Computed values

compound  system  theory  remark  result
gas-phase dissociative ionization e⁻ + GeH2(iPr) → GeH(iPr) + H⁺ + 2 e⁻  -  CCSD(T)//ωB97X-D3(BJ)  not checked against measurements  0 K thermochemical threshold energy 16.02 eV
clean TiN(100) slab  etch step *NH2 + *NH → *N + NH3(g) (NH3 forming from NH2 and a neighbouring NH; once the site has reacted with 3 HCl), 1.16 nm² supercell  r²SCAN+rVV10  not checked against measurements; a higher saddle may lie on the way; its electronic state is in doubt; the initial surface may have a lower form; the saddle covers only a later part of the step  activation energy from the initial state 0.22 eV; overall barrier including desorption (largest rise from any state to a later one) 1.35 eV